the neodymium vanadium oxide Nd₅V₂O₁₂ (space group C2/m, monoclinic) was studied in r2SCAN meta-GGA, where its ρ equals 6.28 g/cm³ and its signed distance to the hull of all other phases (positive above) equals 25 meV per atom.
Within r²SCAN+rVV10, PdCd (space group P4/mmm) is found to have a ρ of 10.90 g/cm³, a signed distance to the hull of all other phases (positive above) of -59 meV per atom, an E_coh of 3.34 eV atom⁻¹ and a density of states at the Fermi level of 0.23 per eV per atom.
the copper cadmium gallium sulfide CuCd₂GaS₄ (space group Cm, monoclinic) was studied in r2SCAN meta-GGA, where its ρ equals 4.46 g/cm³, its signed distance to the hull of all other phases (positive above) equals 76 meV per atom and its E_coh equals 3.27 eV atom⁻¹.
Within r2SCAN meta-GGA, the scandium chromium germanide Sc₂CrGe₂ (space group P4/mbm, tetragonal) (nonmagnetic calculation) is found to have a ρ of 5.53 g/cm³, an E_coh of 4.33 eV atom⁻¹ and a density of states at the Fermi level of 0.789 per eV per atom.
BaCaSn intermetallic (space group Pnma, orthorhombic) was studied in r²SCAN+rVV10, where its ρ equals 4.36 g/cm³, its signed distance to the hull of all other phases (positive above) equals -58 meV per atom and its E_coh equals 3.46 eV atom⁻¹.
the zinc phosphide ZnP₂ (space group P6₃/mmc, hexagonal) was studied in optB86b-vdW, where its ρ equals 4.41 g/cm³, its signed distance to the hull of all other phases (positive above) equals 333 meV per atom and its density of states at the Fermi level equals 0.37 per eV per atom. In the lab, ZnP2 (β, monoclinic, P21/c) shows a density of 3.55 g/cm³.
Within r2SCAN meta-GGA, MgPd₂In₃ intermetallic (space group P4̄m2, tetragonal) is found to have a ρ of 7.50 g/cm³, a signed distance to the hull of all other phases (positive above) of 43 meV per atom, an E_coh of 3.34 eV atom⁻¹ and a density of states at the Fermi level of 0.39 per eV per atom.
Within r²SCAN+U, the cesium thallium manganese chloride CsTlMnCl₄ (space group P4/nmm, tetragonal) is found to have a ρ of 4.17 g/cm³ and a signed distance to the hull of all other phases (positive above) of 18 meV per atom.
Within r2SCAN meta-GGA, Ca₂BN (space group Pnma, orthorhombic) is found to have a ρ of 2.44 g/cm³, a signed distance to the hull of all other phases (positive above) of 181 meV per atom, an E_coh of 4.44 eV atom⁻¹ and a density of states at the Fermi level of 0.35 per eV per atom.
GeSiSe₃ (space group P2₁/c, monoclinic) was studied in r²SCAN+D4, where its ρ equals 4.30 g/cm³ and its signed distance to the hull of all other phases (positive above) equals 124 meV per atom.
BaCuSiTe₃ (space group Pc, monoclinic) was studied in r²SCAN+rVV10, where its ρ equals 5.46 g/cm³, its signed distance to the hull of all other phases (positive above) equals 14 meV per atom and its E_coh equals 3.90 eV atom⁻¹. In experiments on BaCuSiTe3 (monoclinic), the density is 5.444 g/cm³ (from X-ray cell).
pseudobrookite Fe₂TiO₅ was studied in r2SCAN meta-GGA, where its ρ equals 4.39 g/cm³, its signed distance to the hull of all other phases (positive above) equals 36 meV per atom and its E_coh equals 5.78 eV atom⁻¹. Experiment gives it a density of 4.39 g/cm³ (pseudobrookite, mineral specific gravity).
Within r2SCAN meta-GGA, ordered Cd₀.₂₅Zn₀.₇₅S (space group I4̄2m, tetragonal) is found to have a ρ of 4.34 g/cm³, a signed distance to the hull of all other phases (positive above) of 11 meV per atom and an E_coh of 3.09 eV atom⁻¹.
Sn(OH)Cl (space group C2/m, monoclinic) was studied in r²SCAN+rVV10, where its ρ equals 4.16 g/cm³, its signed distance to the hull of all other phases (positive above) equals 23 meV per atom and its E_coh equals 3.71 eV atom⁻¹.
Within r2SCAN meta-GGA, the zirconium copper arsenide Zr₂CuAs (space group P2₁/m, monoclinic) is found to have a ρ of 7.39 g/cm³, a signed distance to the hull of all other phases (positive above) of 18 meV per atom and a density of states at the Fermi level of 0.65 per eV per atom.
In₂TeO₆ (space group P321, trigonal) was studied in r²SCAN+rVV10, where its ρ equals 6.83 g/cm³, its signed distance to the hull of all other phases (positive above) equals -93 meV per atom and its E_coh equals 4.40 eV atom⁻¹.
Within r2SCAN meta-GGA, SrZn2Ge2 (space group I4/mmm) is found to have a ρ of 5.96 g/cm³, a signed distance to the hull of all other phases (positive above) of -14 meV per atom, an E_coh of 2.92 eV atom⁻¹ and a density of states at the Fermi level of 0.17 per eV per atom.
the calcium iridium nitride Ca₃IrN₃ (space group Cmcm, orthorhombic) was studied in r2SCAN meta-GGA, where its ρ equals 5.41 g/cm³, its signed distance to the hull of all other phases (positive above) equals -12 meV per atom, its E_coh equals 4.80 eV atom⁻¹ and its density of states at the Fermi level equals 0.42 per eV per atom.
the barium gallium fluoride BaGaF₅ (space group P2₁2₁2₁, orthorhombic) was studied in r²SCAN+rVV10, where its ρ equals 5.29 g/cm³, its signed distance to the hull of all other phases (positive above) equals -86 meV per atom and its E_coh equals 4.96 eV atom⁻¹.
Within r2SCAN meta-GGA, the cesium rubidium phosphide Cs₆RbP (space group C2/c, monoclinic) is found to have a ρ of 1.94 g/cm³, a signed distance to the hull of all other phases (positive above) of 16 meV per atom, an E_coh of 1.17 eV atom⁻¹ and a density of states at the Fermi level of 0.63 per eV per atom.
Within DFT (PBEsol), the scandium hafnium titanium antimonide ScHfTi₂Sb₂ (space group I4mm, tetragonal) is found to have a ρ of 7.83 g/cm³, a signed distance to the hull of all other phases (positive above) of 11 meV per atom and a density of states at the Fermi level of 0.77 per eV per atom.
the strontium platinum silicide Sr₂PtSi₃ (space group P6/mmm, hexagonal) was studied in r2SCAN meta-GGA, where its ρ equals 5.47 g/cm³, its signed distance to the hull of all other phases (positive above) equals -48 meV per atom, its E_coh equals 4.70 eV atom⁻¹ and its density of states at the Fermi level equals 0.41 per eV per atom.
Within r2SCAN meta-GGA, the manganese iron germanide Mn₄FeGe (space group Cmmm, orthorhombic) is found to have a ρ of 7.22 g/cm³, a signed distance to the hull of all other phases (positive above) of 26 meV per atom, an E_coh of 3.66 eV atom⁻¹ and a density of states at the Fermi level of 0.57 per eV per atom.
the zinc titanium fluoride ZnTiF₆ (space group R3̄, rhombohedral) was studied in r²SCAN+U+rVV10, where its ρ equals 3.87 g/cm³ and its signed distance to the hull of all other phases (positive above) equals -46 meV per atom.